compound & case & method & remark & log10 of the reactive sticking probability at 300 °C, assuming no blocking by the layer \\
\hline
surface reaction H2O_ads → OH_ads + H_ads on Ru(10-15) with 5.9 × 10¹⁴ cm⁻² of preadsorbed C2H5 & slab cell with a surface area of 1.35 nm² & harmonic transition-state theory on r2SCAN+rVV10//rev-vdW-DF2 & the same calculation in rev-vdW-DF2 missed its lab check on clean surfaces' barriers; the layer has a lower arrangement that the search missed; the search may have missed a lower arrangement of the layer; any barrier to entering the layer is left out & -3.0 \\